Simulation summary

## CuBS2 (I-42d), interstitial H
r²SCAN with HSE06 band edges results
transition level above valence band (+1/-1): 1.15 eV
transition level below conduction band (+1/-1): 1.62 eV

## SbAsTeSe2 (R3m), Se vacancy, site 3a at 0 0 0.39
r²SCAN+rVV10 with HSE06 band edges results
remark: further charges may be stable
transition level above valence band (+2/0): 0.39 eV
transition level below conduction band (+2/0): 0.10 eV

## AgHg2AlTe4 (I-42m), Ag vacancy
HSE06 results
transition level above valence band (0/-1): 0.02 eV
transition level below conduction band (0/-1): 0.95 eV

## calcite-type MgCO$_3$, N$_{\mathrm{O}}$
r²SCAN with HSE06 band edges results
remark: further charges may be stable
transition level above valence band (0/-1): 3.58 eV
transition level below conduction band (0/-1): 3.58 eV

## ordered Ba$_{0.5}$Ca$_{0.5}$O (No. 62), Ce$_{\mathrm{Ca}}$
r²SCAN with HSE06 band edges results
remark: further charges may be stable
transition level above valence band (+2/+1): 2.43 eV
transition level below conduction band (+2/+1): 1.84 eV
transition level above valence band (+1/0): 3.87 eV
transition level below conduction band (+1/0): 0.39 eV

## Ca$_4$GeN$_4$ (No. 14), Al$_{\mathrm{Ge}}$
r²SCAN with HSE06 band edges results
transition level above valence band (0/-1): 0.86 eV
transition level below conduction band (0/-1): 1.60 eV

## ordered CdSe$_{0.25}$S$_{0.75}$ (No. 31), F$_{\mathrm{S}}$, site at 0 0.83 0.11, multiplicity 2, Wyckoff letter a
HSE06 results
transition level above valence band (+1/0): 2.02 eV
transition level below conduction band (+1/0): 0.03 eV

## ordered W$_{0.5}$Mo$_{0.5}$S$_2$ (No. 187), V$_{\mathrm{S}}$, 2g site at (0, 0, 0.38)
r²SCAN+rVV10 with HSE06 band edges results
transition level above valence band (0/-1): 0.95 eV
transition level below conduction band (0/-1): 0.42 eV